Simulation summary

| Crystal | Space group | Theory | Remark | Result |
|---|---|---|---|---|
| BaCa2CuSi2O8 | P-3m1 | MVS | - | near-Fermi-level density of states (DOS, window half-width ≈ 0.4 eV) 0.180 states/eV per atom; spin polarization near the Fermi level -100 %; maximum site-projected spin moment 0.755 μB |
| Ca3Ta2O3Te4 | P63 | OFR2 | doubtful: the average over energy may be far from the value at the Fermi level itself, and can even change the other way | near-Fermi-level density of states (DOS, window half-width ≈ 0.4 eV) 0.308 states/eV per atom |